Calculated properties

- ScZnIn₂, (001)-oriented slab, t_film ≈ 7 Å, surface ∥ parent {0001}_hex: r2SCAN meta-GGA (remark: doubtful) mean density of states in a window of roughly ±0.2 eV centred on EF 0.648 states/eV per atom
- rhombohedral Cu₃Al₄ (space group R3̄m, No. 166): optB88-vdW mean density of states in a window of roughly ±0.2 eV centred on EF 0.325 states/eV per atom
- orthorhombic VNiGe (space group Pnma, No. 62), (001) surface, 14.0 Å thick layer: OFR2 mean density of states in a window of roughly ±0.2 eV centred on EF 0.830 states/eV per atom
- IrAuSn₄, (101)-oriented slab, film thickness ~11 Å, {111}-oriented with respect to the parent cubic axes, In in place of the outermost Sn: HSE06 hybrid DFT mean density of states in a window of roughly ±0.2 eV centred on EF 0.401 states/eV per atom
- orthorhombic Ba₃Au (space group Cmcm, No. 63), (110) surface, 8.4 Å thick layer: GGA-PBEsol mean density of states in a window of roughly ±0.2 eV centred on EF 1.425 states/eV per atom
- Ta8Zn (space group I4/mmm), (100) surface, 9.6 Å film: r2SCAN+SOC mean density of states in a window of roughly ±0.2 eV centred on EF 0.755 states/eV per atom
- orthorhombic La₅AuSn₂ (space group Pbam, No. 55), (010) surface, 12.8 Å thick layer: r2SCAN meta-GGA mean density of states in a window of roughly ±0.2 eV centred on EF 0.696 states/eV per atom
- tetragonal Ti₈Nb (space group I4/mmm, No. 139), (110) surface, 12.3 Å thick layer: vdW-DF3-opt1 mean density of states in a window of roughly ±0.2 eV centred on EF 1.984 states/eV per atom
- tetragonal Ir₅Rh₄ (space group I4/mmm, No. 139), (100) surface, 4.0 Å thick layer: r2SCAN meta-GGA mean density of states in a window of roughly ±0.2 eV centred on EF 1.772 states/eV per atom
- trigonal Pd₂Cu₇ (space group P3̄1m, No. 162), (101̄0) surface, 7.8 Å thick layer: TM mean density of states in a window of roughly ±0.2 eV centred on EF 0.386 states/eV per atom
- tetragonal MgZr₄Zn (space group P4/mmm, No. 123), (110) surface, 6.6 Å thick layer: HSE06 hybrid DFT mean density of states in a window of roughly ±0.2 eV centred on EF 0.762 states/eV per atom
- SrScSn, (100)-oriented slab, thickness: approx. 7 Å, indexing: ordered cell, substitution: Mn for outermost Sc: rev-vdW-DF2 mean density of states in a window of roughly ±0.2 eV centred on EF 0.958 states/eV per atom, spin polarization ratio near the Fermi energy -37.28 %, maximum spin magnetic moment on a single atom 3.689 μ_B
- Co2NiCu (space group P3m1): HSE06 hybrid DFT mean density of states in a window of roughly ±0.2 eV centred on EF 0.394 states/eV per atom, spin polarization ratio near the Fermi energy -49.61 %, maximum spin magnetic moment on a single atom 2.024 μ_B
- monoclinic FeCr₂Se₄ (space group C2/m, No. 12), (010) surface, 5.4 Å thick layer: r2SCAN meta-GGA mean density of states in a window of roughly ±0.2 eV centred on EF 0.355 states/eV per atom, spin polarization ratio near the Fermi energy 14.03 %, maximum spin magnetic moment on a single atom 3.494 μ_B
- tetragonal CoAgCu₄ (space group P4mm, No. 99): r2SCAN meta-GGA mean density of states in a window of roughly ±0.2 eV centred on EF 0.420 states/eV per atom, spin polarization ratio near the Fermi energy -33.36 %, maximum spin magnetic moment on a single atom 1.936 μ_B
- tetragonal Sc₅CoNi₄ (space group P4/mmm, No. 123), (110) surface, 6.6 Å thick layer: GGA-PBEsol mean density of states in a window of roughly ±0.2 eV centred on EF 0.763 states/eV per atom, maximum spin magnetic moment on a single atom 0.000 μ_B
- MgPd5Ag4 (space group P4/mmm): rMS-RPBEl mean density of states in a window of roughly ±0.2 eV centred on EF 0.291 states/eV per atom
- La₆AgIn₅, (010)-oriented slab, film thickness ~8 Å, {110}-oriented with respect to the parent cubic axes, Al in place of the outermost In: GGA-PBEsol mean density of states in a window of roughly ±0.2 eV centred on EF 1.191 states/eV per atom
- BaAg₃In, (100)-oriented slab, ca. 8 Å thick: HSEsol+SOC mean density of states in a window of roughly ±0.2 eV centred on EF 0.530 states/eV per atom
- tetragonal NdNi₂P₂ (space group I4/mmm, No. 139): PBEsol+U+SOC mean density of states in a window of roughly ±0.2 eV centred on EF 0.336 states/eV per atom, maximum spin magnetic moment on a single atom 2.808 μ_B, magnitude of the largest atomic orbital magnetic moment 2.072 μ_B
- rhombohedral SrRh₂Zn (space group R3̄m, No. 166): GAM mean density of states in a window of roughly ±0.2 eV centred on EF 0.800 states/eV per atom, average electron speed at the Fermi level 1.979 10⁵ m/s
- tetragonal FeCoPt (space group I4mm, No. 107), (100) surface, 6.7 Å thick layer: GGA-PBEsol mean density of states in a window of roughly ±0.2 eV centred on EF 0.956 states/eV per atom, spin polarization ratio near the Fermi energy -53.55 %, maximum spin magnetic moment on a single atom 2.935 μ_B
- cubic TiIrPdCu (space group F4̄3m, No. 216): r2SCAN meta-GGA mean density of states in a window of roughly ±0.2 eV centred on EF 0.299 states/eV per atom, average electron speed at the Fermi level 4.187 10⁵ m/s
- tetragonal SrCa₅Zn₄ (space group P4/mmm, No. 123), (110) surface, 10.4 Å thick layer: r2SCAN+rVV10 (remark: doubtful) mean density of states in a window of roughly ±0.2 eV centred on EF 0.913 states/eV per atom